Calculated properties

- unsupported 6-cation-layer slab model of the rutile (P42/mnm) TiO2 (101) surface, 2 adsorbed NH3 per face in a 2×1 cell (50 Å²): r²SCAN+rVV10 (remark: not checked against measurements) average Bader charge per cation in cation layer 1 from each surface, both sides averaged 2.29 e, average Bader charge per cation in cation layer 2 from each surface, both sides averaged 2.35 e, average Bader charge per cation in cation layer 3 from each surface, both sides averaged 2.36 e